DFT-r2SCAN predicts that ZrTiGe2Sb2 [P4mm] has a Zr 4d orbital occupancy per atom of 3.2, a DOS-weighted average of E − E_F over occupied Zr 4d states of -2.04 eV, a Ti 3d orbital occupancy per atom of 3.0, a DOS-weighted average of E − E_F over occupied Ti 3d states of -1.51 eV, a Ge 4s orbital occupancy per atom of 1.4 and a DOS-weighted average of E − E_F over occupied Ge 4s states of -8.46 eV.